{"formula": "TiP2S6(100) (Fdd2)/BeAl2O4(101) (Pnma) interface", "xc": "r2SCAN+rVV10", "work of separation [J/m²]": 0.37, "shortest distance across [Å]": 1.87, "interface dipole [eV]": 1.11}
{"formula": "Cu3Sn(100) (Pmmn)/Pd7Se2(100) (P2_1/c) interface", "xc": "r2SCAN+rVV10", "work of separation [J/m²]": 2.44, "shortest distance across [Å]": 2.55, "contact potential [eV]": -0.40}
{"formula": "TaB2(0001) (P6/mmm)/SrO(100) (Fm-3m) interface", "xc": "r2SCAN+rVV10", "remark": "this method failed a lab check: work of separation", "work of separation [J/m²]": 1.24}
{"formula": "Si(110) (Fd-3m)/BaTiO3(100) (P4mm) interface", "xc": "r2SCAN+rVV10", "work of separation [J/m²]": 1.46, "shortest distance across [Å]": 1.65, "interface dipole [eV]": 0.56}